First-principles data

Ba1 Ca3 Sr2 [P4/mmm], +2% equibiaxial strain in (100), other strain components zero | r2SCAN | theoretical band gap: 0.00 eV
Cd2 S3 Zn1 [P3m1] | revPBE0 | theoretical band gap: 3.13 eV